First-principles data

## α-cristobalite SiO2(101) with OSiMe3 and OH coverages of 2.4 and 2.4 nm⁻², C atom (in a molecule with no bond to the surface; bonded to 4 C) of intact adsorbed tBuCOOH, adsorbate coverage of 0.61 per nm²
PBEsol ΔSCF on r²SCAN+rVV10 geometries results
remark: its lab check passed, but had no case like this; one of several forms of this termination; at best metastable, as a reacted form is lower
C 1s core-level binding energy (CLBE, from the surface's pre-adsorption vacuum level, aligned to one measured peak): 290.60 eV

## β-Si3N4(0001) slab terminated by 6.0 NH2 and 6.0 NH per square nanometer of surface, C atom (in a molecule with no bond to the surface; bonded to 2 H, C and Si) of intact adsorbed (3-aminopropyl)triethoxysilane, adsorbate coverage of 0.67 per nm²
HSE06 ΔSCF on r²SCAN+rVV10 geometries results
remark: its lab check passed, but had no case like this
C 1s core-level binding energy (CLBE, from the surface's pre-adsorption vacuum level, aligned to one measured peak): 288.84 eV

## monoclinic ZrO2(-111) hydroxylated to 4.5 bridged OH groups/nm², C atom (bonded to 3 F and C) of intact adsorbed CF3COOH, adsorbate coverage of 0.75 per nm²
HSE06 ΔSCF on r²SCAN+rVV10 geometries results
remark: its lab check passed, but had no case like this; at best metastable, as a reacted form is lower; a bond of the surface opens
C 1s core-level binding energy (CLBE, from the surface's pre-adsorption vacuum level, aligned to one measured peak): 297.03 eV

## bare NiAl(110), C atom (in a molecule with no bond to the surface; bonded to 3 H and C) of intact adsorbed Pt(MeCp)Me3, coverage 1.08 per nm²
PBEsol ΔSCF on r²SCAN+rVV10 geometries results
remark: its lab check passed, but had no case like this
C 1s BE (vs. EF, one-point calibration to experiment): 284.82 eV

## pristine Cu(111), C atom (in C4H12N2Ti; bonded to 3 H and N; C-N 1.45 Å) of the adsorbed product of the step Ti(NMe2)3* → Ti(NMe2)2* + NMe2* (earlier: Ti(NMe2)4 dissociates at its bond to NMe2), adsorbate coverage of 1.14 per nm²
RPBE ΔSCF on r²SCAN+rVV10 geometries results
remark: its lab check passed, but had no case like this; the product may have lower forms
C 1s BE (vs. EF, one-point calibration to experiment): 285.94 eV

## (2×1)-reconstructed bare diamond(100) surface with unbuckled dimers, C atom (bonded to 2 O and C, and to C of the surface) of intact adsorbed acetic acid, adsorbate coverage of 0.99 per nm²
HSE06 ΔSCF on r²SCAN+rVV10 geometries results
remark: a lower magnetic state wasn't used; at best metastable, as a reacted form is lower
C 1s core-level binding energy (CLBE, from the surface's pre-adsorption vacuum level, aligned to one measured peak): 293.13 eV
XPS chemical shift of C 1s from the substrate component: 2.13 eV

## F/a-Al2O3 at 7.2 F atoms nm⁻², C atom (bonded to H and 2 C, and to Al of the surface) of intact adsorbed MgCp2, adsorbate coverage of 0.90 per nm²
PBEsol ΔSCF on r²SCAN+rVV10 geometries results
remark: its lab check passed, but had no case like this; one small patch, and a learned potential made the glass; the surface is metastable, as it has a lower form; partly dissociated, with a bond stretched by over 18%; a bond of the surface opens
C 1s core-level binding energy (CLBE, from the surface's pre-adsorption vacuum level, aligned to one measured peak): 290.90 eV

## Si(100)-(2×1), with one Cl on each dimer atom, C atom (in C6H18AlN3; bonded to 3 H and N; C-N 1.44 Å; one of 4 alike) of reacted Al(NMe2)3 (turned into C6H18AlClN3 (with Cl from the slab, on Si)), coverage 0.85 per nm²
PBEsol ΔSCF on r²SCAN+rVV10 geometries results
remark: its lab check passed, but had no case like this; other products may be lower
C 1s core-level binding energy (CLBE, from the surface's pre-adsorption vacuum level, aligned to one measured peak): 290.00 eV

## hydroxylated hexagonal La2O3(0001), with 10.0 OH per nm², C atom (bonded to H and 2 C, and to La of the surface) of intact adsorbed acetylacetone (enol), coverage 0.83 per nm²
HSE06 ΔSCF on r²SCAN+rVV10 geometries results
remark: its lab check passed, but had no case like this; one of several forms of this termination; the surface is metastable, as it has a lower form; at best metastable, as a reacted form is lower; a bond of the surface opens; a little less sure, as it converged slowly
C 1s core-level binding energy (CLBE, from the surface's pre-adsorption vacuum level, aligned to one measured peak): 287.38 eV

## bare AlN(10-10) surface, C atom (bonded to 2 F, and to N and Al of the surface) of intact adsorbed CF2, adsorbate coverage of 1.08 per nm²
HSE06 ΔSCF on r²SCAN+rVV10 geometries results
remark: its lab check passed, but had no case like this; at best metastable, as a reacted form is lower
C 1s core-level binding energy (CLBE, from the surface's pre-adsorption vacuum level, aligned to one measured peak): 293.31 eV

## pristine Ru(0001), C atom (bonded to 3 H and C; one of 3 alike) of intact adsorbed dicobalt hexacarbonyl tert-butylacetylene, adsorbate coverage of 0.63 per nm²
PBEsol ΔSCF on r²SCAN+rVV10 geometries results
remark: its lab check passed, but had no case like this; partly dissociated, with a bond stretched by over 18%; a charge-transfer final state, so the main line may lie higher
C 1s BE (vs. EF, one-point calibration to experiment): 283.92 eV

## pristine Mo(110), C atom (bonded to 3 H and F) of intact adsorbed CH3F, adsorbate coverage of 0.89 per nm²
r²SCAN ΔSCF on r²SCAN+rVV10 geometries results
remark: its lab check passed, but had no case like this
C 1s BE (vs. EF, one-point calibration to experiment): 287.09 eV

## F/a-HfO2 at 6.7 F atoms nm⁻², C atom (bonded to 3 H and Si; one of 3 alike) of intact adsorbed SiMe3Cl, adsorbate coverage of 0.84 per nm²
r²SCAN ΔSCF on r²SCAN+rVV10 geometries results
remark: its lab check passed, but had no case like this; one small patch, and a learned potential made the glass; the surface is metastable, as it has a lower form
C 1s core-level binding energy (CLBE, from the surface's pre-adsorption vacuum level, aligned to one measured peak): 290.46 eV

## pristine Rh(111), C atom (bonded to 3 H and C) of intact adsorbed Pt(MeCp)Me3, adsorbate coverage of 1.01 per nm²
PBEsol ΔSCF on r²SCAN+rVV10 geometries results
remark: its lab check passed, but had no case like this; partly dissociated, with a bond stretched by over 18%
C 1s BE (vs. EF, one-point calibration to experiment): 283.97 eV

## pristine W(110), C atom (bonded to O and Ru, and to 3 W of the surface; one of 2 alike) of intact adsorbed tricarbonyl(1,3-cyclohexadiene)ruthenium, adsorbate coverage of 0.88 per nm²
PBEsol ΔSCF on r²SCAN+rVV10 geometries results
remark: its lab check passed, but had no case like this; partly dissociated, with a bond stretched by over 18%
C 1s BE (vs. EF, one-point calibration to experiment): 284.92 eV

## p(2×2) asymmetric-dimer reconstruction of clean Ge(100), C atom (in C2H6N; bonded to 3 H and N; one of 2 alike) of the adsorbed product of the step ZrCp(NMe2)3 → Zr(C5H5)(NMe2)2* + NMe2*, adsorbate coverage of 0.78 per nm²
PBEsol ΔSCF on r²SCAN+rVV10 geometries results
remark: its lab check passed, but had no case like this; the product may have lower forms
C 1s core-level binding energy (CLBE, from the surface's pre-adsorption vacuum level, aligned to one measured peak): 289.85 eV

## hydroxylated (0001) surface of wurtzite ZnO with 5.6 bridging OH groups per nm², C atom (in C8H21N2Sn; bonded to 3 C and Sn) of the adsorbed product of the step O-H* + Sn(tBu)(NMe2)3 → O-Sn(tBu)(NMe2)2* + HNMe2, adsorbate coverage of 0.92 per nm²
HSE06 ΔSCF on r²SCAN+rVV10 geometries results
remark: its lab check passed, but had no case like this; the slab has an unscreened polarization field; the slab's own field lowers the top's lines by roughly 0.2 eV against the substrate's; the product may have lower forms
C 1s core-level binding energy (CLBE, from the surface's pre-adsorption vacuum level, aligned to one measured peak): 287.97 eV

## pristine Pd(111), C atom (in C5MoO5; bonded to O and Mo, and to Pd of the surface; one of 3 alike) of reacted Mo(CO)6 (split into C5MoO5 (on Pd) and CO (on Pd)), adsorbate coverage of 0.95 per nm²
r²SCAN ΔSCF on r²SCAN+rVV10 geometries results
remark: its lab check passed, but had no case like this; other products may be lower
C 1s BE (vs. EF, one-point calibration to experiment): 285.34 eV

## clean 4H-SiC(11-20) surface, surface C atom (bonded to H and 3 Si; level with the adsorbate-free surface's top heavy atom) beside reacted acetylacetone (enol) (split into C5H7O2 (on C and Si) and H (on C)), adsorbate coverage of 0.93 per nm²
r²SCAN ΔSCF on r²SCAN+rVV10 geometries results
remark: other products may be lower
C 1s core-level binding energy (CLBE, from the surface's pre-adsorption vacuum level, aligned to one measured peak): 288.55 eV
XPS chemical shift of C 1s from the substrate component: 0.75 eV
C 1s core-level shift excluding final-state screening, relative to the same line of the substrate: 0.49 eV
relaxation contribution to the C 1s chemical shift with respect to the substrate peak: 0.26 eV

## pristine anatase TiO2(101), C atom (bonded to 3 H and N; one of 6 alike) of intact adsorbed SiH(NMe2)3, adsorbate coverage of 0.86 per nm²
r²SCAN ΔSCF on r²SCAN+rVV10 geometries results
remark: its lab check passed, but had no case like this; at best metastable, as a reacted form is lower
C 1s core-level binding energy (CLBE, from the surface's pre-adsorption vacuum level, aligned to one measured peak): 290.85 eV

## bare Cu2O(111) surface, C atom (in C2H5Zn; bonded to 2 H, C and Zn) of reacted ZnEt2 (split into C2H5Zn (on Cu and O) and C2H5O (with O from the slab, with no bond to the surface)), adsorbate coverage of 0.81 per nm²
PBEsol ΔSCF on r²SCAN+rVV10 geometries results
remark: its lab check passed, but had no case like this; another termination may be more stable; the surface is metastable, as it has a lower form; includes a rearrangement of the slab; other products may be lower
C 1s core-level binding energy (CLBE, from the surface's pre-adsorption vacuum level, aligned to one measured peak): 289.35 eV

## pristine Ta(110), C atom (in C6H18HfN3; bonded to 3 H and N; C-N 1.47 Å; one of 5 alike) of the adsorbed product of the step Hf(NMe2)4 → Hf(NMe2)3* + NMe2*, adsorbate coverage of 0.81 per nm²
r²SCAN ΔSCF on r²SCAN+rVV10 geometries results
remark: its lab check passed, but had no case like this; the product may have lower forms
C 1s BE (vs. EF, one-point calibration to experiment): 285.69 eV

## OH/H-terminated Si0.5Ge0.5(100) (OH on Si and H on Ge of each dimer, alternating sides along the row), C atom (in C4F6; bonded to F and 2 C, and to Ge of the surface) of reacted hexafluorobutadiene (inserted into a surface Ge-Si bond), adsorbate coverage of 0.82 per nm²
r²SCAN ΔSCF on r²SCAN+rVV10 geometries results
remark: its lab check passed, but had no case like this; one random arrangement of the alloy; other products may be lower
C 1s core-level binding energy (CLBE, from the surface's pre-adsorption vacuum level, aligned to one measured peak): 291.62 eV

## bare β-Ga2O3(010), C atom (in C2H5; bonded to 2 H and C, and to Ga of the surface) of reacted GaEt3 (split into C4H10Ga (on O) and C2H5 (on Ga)), coverage 0.73 per nm²
PBEsol ΔSCF on r²SCAN+rVV10 geometries results
remark: its lab check passed, but had no case like this; the surface is metastable, as it has a lower form; other products may be lower
C 1s core-level binding energy (CLBE, from the surface's pre-adsorption vacuum level, aligned to one measured peak): 289.50 eV